At the PBEsol on HSE06 geometries level, a defect pair of a substitutional Fe impurity at the Ga site and a substitutional Sc impurity at the Ga site in hexagonal GaN (charge 0, spin 5/2, about C1 symmetry, nucleus: Ga with 4 N at 1.93 to 1.96 Å, 3.24 Å from the atom with the most spin) (remark: the isotropic part lacks core polarization) shows an isotropic ⁶⁹Ga hyperfine coupling a of 11.5 MHz and an axial ⁶⁹Ga hyperfine coupling b (A∥ = a + 2b) of 1.23 MHz.
At the DD-PBE0 on HSE06 geometries level, a defect pair of a substitutional Ti impurity at the Ga site and the Ga vacancy in beta-Ga2O3 (space group C2/m, no. 12) (charge +1, spin 1/2, on the Ga site with 4 O at a mean 1.84 Å and the Ga site with 4 O at a mean 1.84 Å, about C2 symmetry, nucleus: Ga with 4 O at 1.82 to 1.87 Å, 3.53 Å from the atom with the most spin, mean of 2 alike) (remark: the ground state is unsure; may be spin-contaminated; the isotropic part lacks core polarization) shows an isotropic ⁶⁹Ga hyperfine coupling a of 49.5 MHz and an axial ⁶⁹Ga hyperfine coupling b (A∥ = a + 2b) of -1.19 MHz.
At the PBEsol on HSE06 geometries level, a substitutional Nb impurity at the Ga site in 3C-GaP (charge +1, spin 1/2, about D2d symmetry, nucleus: Ga with 4 P at 2.35 to 2.38 Å, 3.91 Å from the atom with the most spin, mean of 8 alike) (remark: the isotropic part lacks core polarization) shows an isotropic ⁶⁹Ga hyperfine coupling a of 107 MHz and an axial ⁶⁹Ga hyperfine coupling b (A∥ = a + 2b) of 4.44 MHz.
At the DD-PBE0 on HSE06 geometries level, a defect pair of a substitutional Se impurity at the As site and the Ga vacancy in zinc-blende AsGa (charge 0, spin 1, about Cs symmetry, nucleus: Ga with 4 As at 2.44 to 2.47 Å, 2.44 Å from the atom with the most spin, mean of 2 alike) (remark: the ground state is unsure; the isotropic part lacks core polarization) shows an isotropic ⁶⁹Ga hyperfine coupling a of -18.9 MHz and an axial ⁶⁹Ga hyperfine coupling b (A∥ = a + 2b) of 2.03 MHz.